Calculated properties

PBE run on NiCu (C2/m) finished: shortest interatomic distance d_min = 2.471 Å
PET-MAD-S 1.6 (machine-learned potential) run on Ge7Si5 (Cm) finished: bulk modulus = 76 GPa
MACE-MPA-0 (machine-learned potential) run on wurtzite zinc sulfide, neutral Li in an interstitial position (Li_i), 36-atom supercell, Zn-rich conditions finished: defect formation energy = -0.7 eV
HSE06@PBE run on ordered Mg0.5Zn0.5O (P3m1), neutral vacant O site (VO) (next to 1 Mg and 3 Zn), supercell of 32 atoms finished: calculated largest gap near E_F = 2.369 eV, calculated electronic gap between occupied and empty levels = 2.369 eV; vs experimental value: Mg0.5Zn0.5O (alloy): band gap 4.5 eV (film)
PBE run on Al2InGa5As8 (Cm) finished: orientationally averaged effective hole mass (harmonic average) = 0.075 mₑ, In3Ga5As8–Al3Ga5As8 mixing energy (Cm endmembers as reference) = 2.039 meV/atom
SevenNet-0 (machine-learned potential) run on theta-alumina, (100) surface plane, 17.0 Å thick finished: surface energy per unit area = 0.6 J m-2; vs experimental value: Al2O3 (phase not stated): mean surface energy 0.905 J/m² (polycrystal)
WC run on ZrSeS2, Ta at the Zr position (TaZr) (next to 4 S and 4 Se) in a sheet, on 1 of 8 sublattice sites (remark: doubtful) finished: work function φ = 5.0 eV
LDA run on TiVC2 (P4/mmm), (110) surface plane, 10.5 Å thick finished: DOS within ~0.2 eV of E_F = 0.434 states/eV per atom
PBEsol run on AlInGaPSb2 (P21), neutral Sb-on-P antisite, 24-atom cell, from the pure elements finished: defect formation energy = 0.5 eV
PET-OMat-S (machine-learned potential) run on MoVSTe3 (P3m1), neutral vacant Te site (Va_Te) (site 2 of 3), 24-atom cell, μ_i = μ_i(pure element) (remark: doubtful: it includes the strain energy of another functional's geometry) finished: defect formation energy = 0.8 eV
rVV10 run on FeOCl (iron oxychloride) (Pmmn), atomically thin sheet, 3 monolayers (remark: not the ground state) finished: DOS within ~0.2 eV of E_F = 0.957 states/eV per atom, degree of spin polarisation around E_F = -44.57 %, maximum local spin moment = 3.141 μ_B
PBEsol run on YPtGa3 (I-4m2), (100) surface, 8.1 Å film finished: average nearest-neighbor distance = 2.610 Å, film thickness t from the outermost nuclear positions = 6.947 Å, shortest interatomic distance d_min = 2.453 Å
PBE run on AgAl, (11-20)-oriented film, around 9 Å in thickness (remark: doubtful) finished: DOS within ~0.2 eV of E_F = 0.436 states/eV per atom
LDA run on Ta2PdS6 (C2/m), sheet, 2 layers finished: DOS within ~0.2 eV of E_F = 0.157 states/eV per atom
HSE06 run on K2ReI3Cl3 (Fmm2) (remark: doubtful: it includes the strain energy of another functional's geometry) finished: K2ReI6–K2ReCl6 mixing energy (Fm-3m endmembers as reference) = 18.26 meV/atom
WC run on LiLaSnP2 (Pmmm) (remark: doubtful: it includes the strain energy of another functional's geometry) finished: formation energy = -0.8 eV atom⁻¹
PBE run on Co4Cu7Si (P-43m) finished: formation energy = 0.5 eV atom⁻¹
PBE run on WAl5 (P6322), (10-10) surface, 4.2 Å film finished: DOS within ~0.2 eV of E_F = 0.728 states/eV per atom
r²SCAN run on ordered Hf0.5Zr0.5NI (R3m), neutral vacant N site (VN) (next to 1 Hf and 3 Zr), supercell of 24 atoms (remark: doubtful: the moment doesn't fit the electron count, so bands are partly filled on this k-mesh) finished: total spin magnetic moment of the cell = 0.556 μ_B, maximum local spin moment = 0.068 μ_B
r²SCAN run on Al3AsSb2 (Imm2), (010) surface plane, 12.7 Å thick finished: electron affinity χ = 4.2 eV
PBE run on B2 ruthenium aluminide, (110) surface plane, 10.6 Å thick finished: surface energy per unit area = 2.3 J m-2
PBEsol run on Cd2TiSnO6 (R3) finished: m_e* = 0.32 mₑ
PBEsol run on Cd3TeS2 (Cm), I at the Te position (ITe), on 1 of 6 sublattice sites finished: calculated largest gap near E_F = 0.894 eV, calculated electronic gap between occupied and empty levels = 0.000 eV
PBE run on ordered AlSe0.5S0.5 (Pmn2_1), (100) surface plane, 9.4 Å thick finished: VBM depth below vacuum = 5.2 eV